First-principles data

Compound, Symmetry, Case, Functional, Result
tetragonal CsNaPdI2Br4, "I-4m2, tetragonal", external pressure of 3 GPa, r²SCAN, theoretical min. direct gap 0.542 eV
Zr3VN4, Pm-3m, +1% biaxial strain in the (001) plane, PW91, theoretical band gap 0.00 eV